{"formula": "monoclinic HfO2", "sg": "P2_1/c, monoclinic", "case": "Si_Hf-V_O pair, charge +1, spin 1/2, on the O site with 3 Hf at a mean 2.08 Å, about C1 symmetry, nucleus: Hf with 6 O at 2.02 to 2.24 Å, with the most spin", "xc": "DFT-HSE06", "remark": "hardly checked against measurements for such a metal; this charge is never the stable one; the orbital term is left out, and may be large; the isotropic part lacks core polarization", "¹⁷⁷Hf A-tensor eigenvalue of smallest magnitude [MHz]": 233, "hafnium-177 hyperfine interaction tensor eigenvalue with the middle absolute value [MHz]": 238, "¹⁷⁷Hf principal hyperfine coupling constant (largest in magnitude) [MHz]": 282}